Calculations on Au₃Cu [Pmmn] (biaxially strained by +0.8% in the (001) plane) with r²SCAN yield a unit-cell edge length a of 4.729 Å, a unit-cell parameter b of 5.638 Å, a lattice parameter c of 4.884 Å, a density ρ of 16.69 g/cm3, a mean nearest-neighbor separation of 2.788 Å and a shortest Cu–neighbor distance in the first coordination shell of 2.806 Å.